formula	case	functional	remark	energy relative to bulk rutile (P42/mnm) and isolated H<sub>2</sub>O at 0 K [meV per cation]	energy of the parent bulk crystal relative to bulk rutile (P42/mnm) [meV per cation]
free-standing brookite TiO<sub>2</sub>(001) slab with 6 cation layers	indexed on a 9.2 × 5.4 × 5.1 Å cell, with 7 H2O taken up on each face per 50 Å² cell	PBEsol on r2SCAN+rVV10 geometries	not checked against measurements; these methods wrongly put other TiO2 phases below rutile	-301.1	-41.9